Computed values

[LAK on r²SCAN geometries] amorphous In-Ga-Zn oxide (In:Ga:Zn = 3:2:1), O atom (bonded to 2 In and 1 Ga; 2.89 Å from the defect) at an O vacancy with one H 2.0 Å away (charge -1; as H on metal; the missing O was bonded to 3 In and 1 Ga; the metals nearest to the vacant site are Ga at 1.8 Å, In at 1.8 Å, In at 2.2 Å, In at 2.4 Å and Ga at 3.8 Å) (remark: such values missed their lab check; a learned potential made the glass; it may ionize in a larger cell; metals trap two of the electrons, and in HSE06 such forms are almost never as stable as charge +1): ¹⁷O NMR quadrupolar coupling parameter C_Q = 4.66 MHz
[rev-vdW-DF2//r²SCAN+rVV10] Ge(001) 2×1 surface without co-adsorbates, reaction PH* → P* + H* (decomposition of an adsorbed fragment; the group's H moves to a surface Ge atom that is two bonds from its site) bridging the two atoms of one dimer (Ge and Ge), 2.56 nm² cell (remark: not checked against measurements; other bonds change too; the surface rearranged as it relaxed): E_rxn = 0.62 eV
[PBEsol (partly with r²SCAN force constants) + T-matrix and Boltzmann transport] α-Ga2O3 [R-3c, No. 167], Cu_{Ga} defect, neutral, 2 unpaired electrons, 1e20 defects/cm³, averaged over directions (remark: the same calculation in r2SCAN missed its lab check; leaves out scattering by the defect's spin or reorientation): κ_lat at 300 K with boundary scattering (L = 20 nm) = 5.65 W/(m·K), κ_lat at 300 K with boundary scattering (L = 100 nm) = 8.70 W/(m·K), κ_lat at 300 K with boundary scattering (L = 1000 nm) = 12.7 W/(m·K)
[r²SCAN] amorphous GaZnO_x (Ga/Zn = 1/2), O atom (of a hydroxyl; neighbours Zn at 1.99 Å (which has 4 O), Zn at 2.01 Å (4 O), Zn at 2.03 Å (5 O); H at 0.985 Å; 0.99 Å from the defect) at interstitial H (charge +1; as a hydroxyl; nearest metals Zn at 2.4 Å, Zn at 2.4 Å, Zn at 2.4 Å, Ga at 2.6 Å and Zn at 2.8 Å) (remark: not checked against measurements; a learned potential made the glass; includes a lasting rearrangement of the glass; without the cell's charged background, about 0.2 eV higher per unit of positive charge; with the core hole its sign may differ): O 1s XPS binding energy shift (initial-state approximation) referenced to the mean of all O sites in the defect-free film = 0.13 eV, initial-state contribution to the O 1s binding energy shift, referenced to the same atom with no defect present = 0.48 eV
[r²SCAN+rVV10//rev-vdW-DF2] reaction Ru(CH2CHCHCH2)(PhEt)* → Ru(CH2CHCCH2)(PhEt)* + H* on Ru(10-15) precovered with 5.9 CO per nm², 1.69 nm² cell, PhEt: ethylbenzene (remark: the same calculation in rev-vdW-DF2 missed its lab check on clean surfaces' barriers): TS energy shift, covered minus clean surface, gas-referenced = 0.51 eV
[HSE] Si, Te_{Si}-Zn_{Si}, charge +1, spin 1/2, about Cs symmetry, nucleus: Si with 4 Si at 2.36 to 2.37 Å, 2.36 Å from the atom with the most spin, mean of 2 alike (remark: probably depends on the cell's size): Voronoi spin population of the atom = 0.035 electrons, atomic s spin population ρs (PAW sphere) = 0.001 electrons, p-orbital spin population in the atom's PAW sphere = 0.013 electrons, atomic d spin population ρd (PAW sphere) = 0.002 electrons
[rev-vdW-DF2] BH3* → BH2* + H* on Ir(111) at an hfac precoverage of 1.9 nm⁻², 1.61 nm² cell, hfac: hexafluoroacetylacetonate (remark: this method missed its lab check on clean surfaces' barriers; any barrier to entering the layer is left out; no saddle was found on the path): maximum energy along the proposed reaction path, relative to the gas-phase reactant = -2.50 eV
[r²SCAN on r²SCAN+rVV10 geometries] anatase TiO2(001) hydroxylated to 4.7 terminal OH groups/nm², surface Ti atom (bonded to 5 O, and to O of the adsorbate; 1.6 Å below the adsorbate-free surface's top heavy atom) beside intact adsorbed MeCHO, coverage 0.78 per nm² (remark: the real surface's full reconstruction is left out; at best metastable, as a reacted form is lower): ground-state Bader charge of Ti = 2.32 e, Bader charge of Ti with the core hole (hole charge included) = 2.12 e
[LDA on r²SCAN+rVV10 geometries] zero-bias junction of FE Hf0.5Zr0.5O2(001) (Pca2_1) with Ti-terminated TiN(111) on both sides, 8 cation planes thick, ordered alloy, rock-salt TiN strained to fit the film, abrupt single-domain model, polarization counted from cubic fluorite, with Ta in place of all the outermost cations and 1/2 O added for each outermost cation at its top interface, polarized away from the top interface (remark: the same calculation in HSE06 missed its lab check; the film became distorted at an interface): φBn at the interface where P points from the electrode into the film = 1.12 eV, n-type SBH (polarization into the interface) = 0.26 eV, depth of the valence-band maximum below the electrode Fermi level (P away from the interface) = 2.83 eV, p-type SBH (polarization into the interface) = 3.69 eV
[G0W0@ωB97X-D3(BJ)//ωB97X-D3(BJ)] gaseous MoFCl, name: chlorofluoromolybdenum (remark: not checked against measurements): ionisation energy of occupied level 7, counted from the highest, degenerate levels grouped = 12.7 eV, ionisation energy of occupied level 8, counted from the highest, degenerate levels grouped = 13.0 eV, ionisation energy of occupied level 9, counted from the highest, degenerate levels grouped = 14.5 eV, ionisation energy of occupied level 10, counted from the highest, degenerate levels grouped = 15.0 eV, ionisation energy of occupied level 11, counted from the highest, degenerate levels grouped = 15.4 eV, ionisation energy of occupied level 12, counted from the highest, degenerate levels grouped = 24.3 eV
[r²SCAN] ZnTe [F-43m], in tension along [110], other stresses relaxed: shortest interatomic distance d(Zn–Te) at the highest stress for pairs that were neighbours before straining = 2.6 Å, maximum Zn–Te bond length at peak stress (bonds as defined in the unstrained crystal) = 2.97 Å
[harmonic transition-state theory on RPBE//rev-vdW-DF2] the reaction SiH3N(CH3)2* → SiH2N(CH3)2* + H* on Si-terminated Mo3Si(110) precovered with 14.8 F per nm², 1.35 nm² cell (remark: the surface itself rearranges; counts from the reactant's rearranged layer; the top may be too high, as its layer is in a higher form than the reactant's; may include a further rebuilding of the surface; any barrier to entering the layer is left out; the saddle is mainly another motion than the bond's breaking; may be too fast, as any rise to the separated fragments isn't counted): log₁₀ of the reaction probability per gas-surface collision at 300 °C, without blocking by the layer = -20.6